According to PET-OMat-S (machine-learned potential), Ga₄In₃SbAs₆ (space group No. 160) has a formation enthalpy of -0.24 eV per atom.

At the vdW-DF2 level, Hf₃SiO₈ (space group No. 121) shows a formation enthalpy of -3.64 eV per atom.

At the PET-OMat-S (machine-learned potential) level, Pd₇Fe₂Mn₅ (space group No. 123) (remark: not the ground state) shows a formation enthalpy of -0.14 eV per atom.

According to MS2, VTiO₄ (space group No. 26) (remark: doubtful: it includes the strain energy of another functional's geometry) has a formation enthalpy of -2.80 eV per atom.

At the vdW-DF-cx level, AgIn3Sb3 (space group I4mm) (remark: doubtful: it includes the strain energy of another functional's geometry) shows a formation enthalpy of 0.12 eV per atom.

According to r2SCAN, Hg₂CdMgSe₄ (space group No. 121) has a formation enthalpy of -0.67 eV per atom.

According to MACE-MPA-0 (machine-learned potential), Al₃ScGa₂N₄P₂ (space group No. 8) has a formation enthalpy of -0.74 eV per atom.

At the PBEsol level, Ni₆Pt₆CoFe (space group No. 8) shows a formation enthalpy of -0.01 eV per atom.

According to LDA, ZrSi₅Ge₆ (space group No. 156) (remark: doubtful: it includes the strain energy of another functional's geometry) has a formation enthalpy of 0.14 eV per atom.

At the r2SCAN level, W₂AlTlO₈ (space group No. 164) shows a formation enthalpy of -2.37 eV per atom.

According to AM05, Sr2PtPd3Ga4 (space group P-4m2) (remark: doubtful: it includes the strain energy of another functional's geometry) has a formation enthalpy of -0.74 eV per atom.

According to OFR2, Nb2CoIrNi8 (space group P-4m2) (remark: doubtful: it includes the strain energy of another functional's geometry) has a formation enthalpy of -0.23 eV per atom.

According to SevenNet-0 (machine-learned potential), InHf₂N (space group No. 194) has a formation enthalpy of -1.07 eV per atom.

According to PBEsol, Gd₂SbO₂ (space group No. 139) has a formation enthalpy of -2.77 eV per atom.

According to r2SCAN, AgRhP₂O₈ (space group No. 12) has a formation enthalpy of -1.62 eV per atom.

At the PBEsol level, Au₆PdCoMn (space group No. 8) shows a formation enthalpy of 0.03 eV per atom.

At the PET-OMat-S (machine-learned potential) level, Ag₃Au₂Pt₄ (space group No. 12) shows a formation enthalpy of 0.02 eV per atom.

At the r²SCAN+SOC level, RhTi₃ (space group No. 63) shows a formation enthalpy of -0.47 eV per atom.

At the PBEsol level, GaAs (space group No. 63) shows a formation enthalpy of -0.07 eV per atom. In the lab, GaAs (F-43m) shows a formation enthalpy of -71 kJ/mol (298 K).

According to SCAN+rVV10, PtYSiGe (space group No. 12) (remark: doubtful: it includes the strain energy of another functional's geometry) has a formation enthalpy of -1.10 eV per atom.

According to r2SCAN, RhCs₃H₆ (space group No. 225) has a formation enthalpy of -0.39 eV per atom.

According to HSE06, Sn₅Se₇ (space group No. 12) (remark: doubtful: it includes the strain energy of another functional's geometry) has a formation enthalpy of -0.37 eV per atom.

According to PET-OMAD-S (machine-learned potential), PbSi₂C₂ (space group No. 160) (remark: doubtful: it includes the strain energy of another functional's geometry) has a formation enthalpy of 0.51 eV per atom.

According to PBEsol, NaC (space group Immm) has a formation enthalpy of 0.29 eV per atom. In the lab, Na2C2 (I41/acd) shows a formation enthalpy of 17.2 kJ/mol, or 0.0446 eV/atom.

At the PET-OMAD-S (machine-learned potential) level, InCd₂AgSe₄ (space group No. 8) shows a formation enthalpy of -0.45 eV per atom.

At the r2SCAN level, SnCuRhTi (space group No. 216) shows a formation enthalpy of -0.48 eV per atom.

At the r²SCAN+SOC level, W₅Ta₂Al (space group No. 6) (remark: doubtful: it includes the strain energy of another functional's geometry) shows a formation enthalpy of -0.02 eV per atom.

At the SevenNet-0 (machine-learned potential) level, HfMo₄SiN₂ (space group No. 187) shows a formation enthalpy of -0.38 eV per atom.

According to vdW-DF-cx, VBAsO (space group No. 129) (remark: doubtful: it includes the strain energy of another functional's geometry) has a formation enthalpy of -0.39 eV per atom.

At the OFR2 level, Ni₂CoMg₅O₈ (space group No. 123) (remark: not the ground state; doubtful: it includes the strain energy of another functional's geometry) shows a formation enthalpy of -2.04 eV per atom.

According to PET-MAD-S 1.6 (machine-learned potential), PtAg₉ (space group No. 47) has a formation enthalpy of 0.00 eV per atom.

At the HSE06 level, SnIn₂N (space group No. 194) shows a formation enthalpy of 0.36 eV per atom.